Calculated properties

With LDA, we obtain for a 4-layer stack of MoSi2N4 in AbBcBbA BcCaCcB CaAbAaC BcCaCcB stacking (sites lettered from the bottom, anions in capitals) (remark: not checked against measurements) a spacing between the facing atomic planes of layers 1 and 2 (from the bottom) of 2.999 Å, a spacing between the facing atomic planes of layers 2 and 3 (from the bottom) of 2.996 Å and a spacing between the facing atomic planes of layers 3 and 4 (from the bottom) of 2.998 Å.
With LAK on r²SCAN geometries, we obtain for a Ga atom (bonded to 4 O; 3.60 Å from the defect) at an O vacancy (charge +2; the missing O was bonded to 3 Ga; nearest metals Ga at 1.9 Å, Ga at 2.8 Å, Ga at 2.9 Å, Ga at 3.1 Å and Ga at 3.6 Å) in amorphous Ga-Zn oxide (Ga:Zn = 5:1) (remark: such values missed their lab check; a learned potential made the glass; includes a lasting rearrangement of the glass) a quadrupole coupling C_Q of ⁷¹Ga of -15.9 MHz.
Calculations on one impact of a neutral 25 eV Cl atom on dimerized Si(100) (2×1) with a single Br chemisorbed on every dimer atom (θ = 0°, impact point 0.1 Å from the uppermost Si atom, impact parameter 0.77 Å to an Br at +2.1 Å and 0.10 Å to an Si at 0 Å relative to the top, T_s = 0 K, depth positive below the highest host atom, negative above) with r²SCAN molecular dynamics (remark: one trajectory, not a mean) yield a distance from the projectile to its nearest atom (at 0.8 fs) of 3.84 Å, a distance from the projectile to its nearest atom (at 6.1 fs) of 3.23 Å, a distance from the projectile to its nearest atom (at 11.5 fs) of 2.62 Å, a distance from the projectile to its nearest atom (at 16.9 fs) of 2.03 Å, a distance from the projectile to its nearest atom (at 22.9 fs) of 1.54 Å and a distance from the projectile to its nearest atom (at 25.2 fs) of 1.50 Å.
Calculations on an O atom (bonded to 2 In and 2 Zn; 1.83 Å from the defect) at interstitial H (charge +1; as a hydroxyl; nearest metals In at 2.6 Å, In at 2.6 Å, In at 2.7 Å, Zn at 2.8 Å and Zn at 2.9 Å) in amorphous ternary oxide containing indium and zinc in a mole ratio of 2 to 1 with r2SCAN (remark: not checked against measurements; a learned potential made the glass; without the cell's charged background, about 0.2 eV higher per unit of positive charge; with the core hole its sign may differ) yield an initial-state O 1s binding-energy shift (relative to its element's mean in the defect-free film) of 0.43 eV and an initial-state O 1s binding-energy shift (relative to the same atom without the defect) of 0.14 eV.
With r²SCAN+rVV10, we obtain for β-Si3N4(10-10) terminated with 4.5 NH2 and 4.5 NH per nm², at an adsorbed HF coverage of 4.5 per nm² (surface area of 1.32 nm² per cell) (remark: from a provisional projection) a mean F-Si ICOHP (added F bonded to 1 Si) of -8.51 eV and a mean F-Si bond order ICOBI (added F bonded to 1 Si) of 0.62.
With HSE06, we obtain for Be on Si's site next to Cl on C's site in 4H-SiC in P63mc (4H polytype, charge 0, spin 1/2, on the hexagonal site of C and the quasi-cubic site of Si, about C1 symmetry, nucleus: Cl with 3 Si at 2.21 to 2.50 Å and 1 Be at 2.23 Å, part of the defect, 2.5 Å from the atom with the most spin) (remark: the isotropic part lacks core polarization; in a test radical the isotropic part was over 25% off the all-electron value) a principal ³⁵Cl hyperfine value (smallest in size) of 47.7 MHz, a principal ³⁵Cl hyperfine value (middle in size) of 48.7 MHz and a principal ³⁵Cl hyperfine value (largest in size) of 54.6 MHz.
Calculations on a B substitutional on O in antiferroelectric O3PbZr (4f site, 2-fold Zr coordination, mean distance 2.05 Å) with r2SCAN (remark: this charge state isn't settled) yield a distance from the B atom to its nearest neighbour, O (charge +5) of 1.37 Å, a displacement of the B atom from the lattice site (charge +5) of 2.43 Å, a distance from the B atom to its nearest neighbour, O (charge +4) of 1.38 Å, a displacement of the B atom from the lattice site (charge +4) of 2.53 Å, a distance from the B atom to its nearest neighbour, Zr (charge -3) of 2.30 Å and a displacement of the B atom from the lattice site (charge -3) of 0.12 Å.
Calculations on molybdenum segregated at the Cu(111)∥N-terminated wz-AlN(000-1) coincidence interface (substitution at the most compressed Cu site, coverage one solute per 0.72 nm², 13 and 9 surface cells matched, relative rotation 13.9°, AlN strained -2.2% and -2.2%) with r2SCAN (remark: not checked against measurements; an idealized interface, with no sites tried inside the AlN; the cell's two interfaces act on each other across the thin layer) yield a segregation energy from a substitutional site in bulk Cu (negative if bound) of -0.37 eV.
With transition-state theory on RPBE with r²SCAN+rVV10's prefactor, we obtain for one adsorbed Cu atom on a (111)-oriented Al substrate compressed by 3% along both in-plane directions (remark: not checked against measurements; only a scale, as the barrier is under 3 kT) a rate per path of hopping in the easiest direction (25 °C) of 4.3e+11 s⁻¹, a rate per path of hopping in the easiest direction (100 °C) of 6e+11 s⁻¹, a rate per path of hopping in the easiest direction (250 °C) of 8.7e+11 s⁻¹ and a rate per path of hopping in the easiest direction (400 °C) of 1.1e+12 s⁻¹.
With RPBE on r²SCAN geometries, we obtain for the recoil ejection of WCl from the surface of initially clean W(110) surface with Cl at a coverage of 3.5 × 10¹⁴ cm⁻² (kick along the outward normal to the group WCl as a whole with ligands that it shared with its neighbours, which has 10 W-W and 2 Cl-W bonds to the surface and whose W lies 1.91 Å below the highest atom, 0.85 nm² cell at 0 K) (remark: the same calculation in r2SCAN missed its lab check on differences between elements' cohesive energies) a frozen-atom removal energy (to take neutral WCl far away with every atom frozen) of 9.72 eV.
With RPBE//r²SCAN+rVV10, we obtain for the reaction O-Hf(NMe2)3* + H2O → O-Hf(NMe2)2(OH)* + HNMe2 (co-reactant's ligand exchange; following O-H* + Hf(NMe2)4 → O-Hf(NMe2)3* + HNMe2; the grafted Hf is bonded to one O and one OH of the surface) on amorphous InGaZnO4 surface with an OH density of 6.9 nm⁻² (A = 1.16 nm² per surface cell) (remark: r2SCAN+rVV10 missed its lab check on barriers; a barrierless path may exist; a higher saddle may lie on the way; one patch of a glass that a learned potential made; other bonds change too; the saddle covers only a later part of the step) an activation barrier (largest rise from a minimum to a saddle) of 0.64 eV.
With r²SCAN+rVV10//rev-vdW-DF2, we obtain for the reaction Al(CH3)3* → Al(CH3)2* + CH3* on Al/Ni-terminated NiAl(110) precovered with 3.0 (EtCp) per nm² (in-plane cell area 1.64 nm²) (remark: the same calculation in rev-vdW-DF2 missed its lab check on clean surfaces' barriers; the saddle has no imaginary mode on a rigid slab; the layer rearranges into a higher form than its reference, and a lower one may exist; any barrier to entering the layer is left out) an energy of the transition state relative to the gas-phase reactant of 0.22 eV.
Calculations on a neutral Sn atom on C's site in clean diamond(001)-2×1 (A = 1.01 nm² per surface cell) with RPBE//r²SCAN+rVV10 (remark: r2SCAN+rVV10 missed its lab check; includes a rearrangement of the surface; its electronic state is in doubt) yield a segregation energy from the ninth atomic layer to the third atomic layer (between the dimer rows) (negative if favourable) of -4.18 eV, a segregation energy from the ninth atomic layer to the third atomic layer (under a dimer row) (negative if favourable) of -3.11 eV, a segregation energy from the ninth atomic layer to the fourth atomic layer (between the dimer rows) (negative if favourable) of -3.08 eV, a segregation energy from the ninth atomic layer to the fourth atomic layer (under a dimer row) (negative if favourable) of 1.95 eV and a segregation energy from the ninth atomic layer to the sixth atomic layer (negative if favourable) of -0.20 eV.
Calculations on interstitial Rh in a-Si:H with 10 at.% H (most stable site in each amorphous cell, cell-averaged) with r²SCAN+rVV10 on r²SCAN geometries (remark: not checked against measurements; a learned potential made the glass; a charge between them is left out, as it didn't stay on the guest) yield a transition level above valence band (+1/-1) of 0.54 eV.
Calculations on the complex formed by a Mg substitutional on Al and an Y substitutional on Al in AlN (charge +1, spin 1, about C1 symmetry, nucleus: N with 3 Al at 1.90 to 1.94 Å and 1 Mg at 2.11 Å, 3.09 Å from the atom with the most spin) with PBEsol on HSE06 geometries yield an isotropic ¹⁴N hyperfine coupling a of 4.75 MHz, an axial ¹⁴N hyperfine coupling b (A∥ = a + 2b) of 10.1 MHz, a quadrupole coupling eQVzz/h of ¹⁴N of 2.99 MHz and a net spin on the atom (in its Voronoi cell) of 0.431 electrons.
Calculations on an O atom (neighbours Zn at 1.95 Å (which has 4 O), Ga at 2.02 Å (4 O), In at 2.18 Å (5 O), Zn at 2.23 Å (4 O); 2.81 Å from the defect) at an O vacancy holding one H (charge +1; as H on metal; the missing O was bonded to 1 Ga and 3 Zn; nearest metals Zn at 2.0 Å, Zn at 2.2 Å, Ga at 2.3 Å, Zn at 2.7 Å and Zn at 3.3 Å) in amorphous In-Ga-Zn oxide (In:Ga:Zn = 2:1:2) with r2SCAN (remark: such values missed their lab check; a learned potential made the glass) yield a quadrupole coupling C_Q of ¹⁷O of 3.86 MHz and a field-gradient asymmetry η of 0.67.